Compound	System	Theory	Remark	Switching-induced shift of the electron injection barrier (P away from minus toward the electrode) [eV]
shorted FeCAP made of (001)-oriented Pca21 Hf0.5Zr0.5O2 and (111)-oriented, titanium-terminated TiN electrodes	8 cation planes thick, ordered alloy, rock-salt TiN strained to fit the film, abrupt single-domain model, polarization counted from cubic fluorite, with Ta in place of the metal of the electrode's first plane at its top interface, at the bottom electrode	PBEsol with a finer k-mesh on r2SCAN+rVV10 geometries	the same calculation in r2SCAN+rVV10 missed its lab check; includes any change in the interface's bonding	0.47